PBE0-D3(BJ)/SMD//B3LYP-D4 predicts that the aqueous-phase reaction of HF with Si(SiH<sub>3</sub>)(OH)<sub>2</sub>-SiH<sub>3</sub> (Si cluster model) that breaks the Si-Si bond (6 further explicit waters, etchant at 1 mol/L, an alternative to the lowest path found, associative path) (remark: this method missed its lab check) has a largest free energy barrier at 25 °C measured from the reactants or any preceding minimum of 71.2 kJ/mol.
r²SCAN-D4/SMD//B3LYP-D4 gives the aqueous cleavage of the Si-N bond of Si(SiH3)3-NHSiH3 (a cluster model of silicon-rich nitride) by water (helped by H3PO4) (3 further explicit waters, etchant at 1 mol/L, direct path with no adduct) (remark: this method missed its lab check) a Gibbs free energy of association of the separated reactants into the reactant complex at 25 °C of 33.1 kJ/mol, a ΔG‡ relative to separated reactants (Si-O forming, Si-N breaking, H transfer, 25 °C) of 43.7 kJ/mol and a Gibbs free energy of the product complex relative to the separated reactants at 25 °C of -19.5 kJ/mol.
HSE06 gives N on Si's site near the interface of Si3N4 on Si(001) (2.1 Å into the Si from interface 1) (remark: one site in one model; shallow levels aren't counted; includes a wider rearrangement of the stack) an equilibrium charge state at E<sub>F</sub> = E<sub>VBM</sub> of Si of 1 e and a stable charge state at the Si CBM of -1 e.
r²SCAN+rVV10 predicts that zinc-blende-type ZnO alloyed with Ca at a cation fraction of 41.7% (stress-free, one quasi-random Zn28Ca20O48 cell) has a Bader charge of Zn (average) of 1.25 e, a Bader charge of Ca (average) of 1.52 e and a Bader charge of O (average) of -1.36 e.
r²SCAN on HSE06 geometries gives interstitial Ag in monoclinic HfO2 (P21/c) (charge +2, spin 1/2, about Ci symmetry, nucleus: O with 1 Ag at 2.07 Å and 3 Hf at 2.17 to 2.20 Å, 2.07 Å from the atom with the most spin, mean of 2 alike) (remark: in a test radical the isotropic part was over 25% off the all-electron value) an isotropic hyperfine interaction with the oxygen-17 nucleus of -44.7 MHz and a ¹⁷O dipolar hyperfine coupling T (A∥ = a<sub>iso</sub> + 2T) of -25.2 MHz.
r2SCAN predicts that a Ge substitutional on Si adjacent to a B substitutional on Si in β-silicon nitride (in its lowest form at each charge) (remark: not checked against measurements) has a lowest eigenvalue of the elastic dipole tensor in charge state -1, with the Fermi level at the VBM (positive for lattice expansion) of -5.2 eV, an intermediate principal value of the elastic dipole tensor (positive = expansive) for charge state -1, Fermi level at the VBM of -4.2 eV and a largest elastic dipole eigenvalue at charge -1, Fermi energy at the valence-band maximum (positive if the lattice expands) of -4.1 eV.
HSE06 on r²SCAN+rVV10 geometries predicts that P_Hf at the 180° domain wall on (010) in polar orthorhombic Hf<sub>0.5</sub>Zr<sub>0.5</sub>O<sub>2</sub> (space group Pca2_1) (with the tetragonal pattern reversed and the polar layers in register, which is locally Pbca, cations ordered in planes that alternate along c, charge +1, defect at (0, 0, 0) of the non-polar parent's cell, one defect per 53 Å² of wall) (remark: not checked against measurements; the defect partly reverses its neighbours; uncorrected for its images' field, which can attract the wall) has an E<sub>bind</sub> (defect–wall, positive when attractive) of -0.039 eV and an absolute energy difference between the two domains of 0.001 eV.
harmonic transition-state theory on r²SCAN+rVV10//rev-vdW-DF2 gives the surface reaction Al(CH<sub>3</sub>)<sub>2</sub>Cl* + ZrI<sub>4</sub>* → Al(CH<sub>3</sub>)<sub>2</sub>ClI* + ZrI<sub>3</sub>* on Al-terminated D0_23-ZrAl<sub>3</sub>(110) (remark: the same calculation in rev-vdW-DF2 missed its lab check on barriers; only an estimate, as no saddle converged) a common logarithm of the rate constant of the forward reaction in s⁻¹ per site, at 200 °C and unit coverages of 0.4, a common logarithm of the rate constant of the forward reaction in s⁻¹ per site, at 300 °C and unit coverages of 2.7, a common logarithm of the rate constant of the forward reaction in s⁻¹ per site, at 400 °C and unit coverages of 4.3 and a lg(k<sub>rev</sub>/s⁻¹) at 300 °C, site-normalised, unit coverages of 8.3.